First-principles data

compound & case & functional & remark & log10 of the net rate per site in s⁻¹, ignoring competing reactions (150 °C) & log10 of the net rate per site in s⁻¹, ignoring competing reactions (250 °C) & log10 of the net rate per site in s⁻¹, ignoring competing reactions (350 °C) & log10 of the net rate per site in s⁻¹, ignoring competing reactions (450 °C) \\
\hline
Cu2O(100) with 5.6 bridging OH per nm² (a model of copper's native oxide), carrying the product of O-H* + Ru(EtCp)(dmpd) → O-Ru(EtCp)* + Hdmpd & reaction Ru(EtCp)* + H2 → RuH(EtCp)* + H* (with that H on an atom that held the fragment), 1.43 nm² cell, gas at 10 Pa & transition-state theory on r2SCAN+rVV10 & not checked against measurements; the precursor's own reaction is doubtful; the product can fall back, so it assumes a further step that takes 1 s & -9.8 & -9.9 & -9.9 & -10.0 \\